According to r²SCAN, hexagonal Ti3NbMn3 (P-6m2, #187) has a formation energy of -0.07 eV atom⁻¹.
At the r2SCAN+rVV10 level, orthorhombic NaBaSn2 (Amm2, #38) shows a formation energy of -0.55 eV atom⁻¹.
At the HSE level, tetragonal Li3PaO4 (I4/mmm, #139) shows a formation energy of -2.81 eV atom⁻¹.
At the r²SCAN level, tetragonal Li2PdH2 (I4/mmm, #139) shows a formation energy of -0.46 eV atom⁻¹.
According to r²SCAN, hexagonal SrPr3Ir2Ge6 (P6/mmm, #191) has a formation energy of -0.83 eV atom⁻¹.
At the r²SCAN level, orthorhombic Y2Ni2Ga (Immm, #71) shows a formation energy of -0.55 eV atom⁻¹.
At the r2SCAN+rVV10 level, monoclinic Cr2VTe4 (C2/m, #12) shows a formation energy of -0.51 eV atom⁻¹.
According to r²SCAN, orthorhombic Ba3Pd2Au3 (Cmcm, #63) has a formation energy of -0.73 eV atom⁻¹.
According to r2SCAN+rVV10, monoclinic Sc2Te3 (C2/m, #12) has a formation energy of -1.44 eV atom⁻¹.
According to r2SCAN+rVV10, monoclinic InAsS4 (P2/m, #10) has a formation energy of -0.19 eV atom⁻¹.
At the HSE level, rhombohedral BaSr2Nb2O8 (R-3m, #166) shows a formation energy of -2.98 eV atom⁻¹.
According to rev-vdW-DF2, orthorhombic CaF2 (Pnma, #62) has a formation energy of -4.06 eV atom⁻¹. As measured, CaF2 (Fm-3m) has a formation enthalpy of -1220 kJ/mol (298 K).
At the HSE level, tetragonal ordered Cd0.25Zn0.75S (I-42m, #121) shows a formation energy of -0.91 eV atom⁻¹.
According to r²SCAN, orthorhombic Gd2GaSbO7 (Imma, #74) has a formation energy of -2.76 eV atom⁻¹.
At the r2SCAN+rVV10 level, orthorhombic Sb2Te2S (Pnma, #62) shows a formation energy of -0.15 eV atom⁻¹.
At the r²SCAN level, orthorhombic YMoN3 (Pna2_1, #33) shows a formation energy of -1.07 eV atom⁻¹.